We ran r2SCAN+rVV10 on the ligand transfer F* + SiCl4 → Cl* + SiFCl3, which hands Cl to a top Zn atom (originally bonded to 4 F and 1 O) on fluorinated wurtzite ZnO(10-10), with 11.9 F per nm² (1.34 nm² cell) (remark: the surface is metastable, as it has a lower form) and found that its Cl-Zn separation at the saddle point (bond formed in the reaction) is 2.35 Å, its Si-F separation at the saddle point (bond formed in the reaction) is 1.74 Å, its interatomic Si-Cl distance in the activated complex (bond cleaved by the reaction) is 2.40 Å, its interatomic F-Zn distance in the activated complex (bond cleaved by the reaction) is 2.35 Å and its minimum possible magnitude of the TS imaginary frequency is 71 1/cm.